Simulation summary

Task: estimate the G0W0 from HSE06 with spin-orbit coupling result for K3La2V3O12 (#15) (start: HSE06).
Answer: calculated E_gap 6.45 eV

Q: What does r2SCAN give for Zr6Ti12TaSbO40 (#3)?
A: The formation energy is -3.33 eV atom⁻¹.